CaGa2P2O7 in R32
functional: HSE
calculated smallest direct gap: 4.937 eV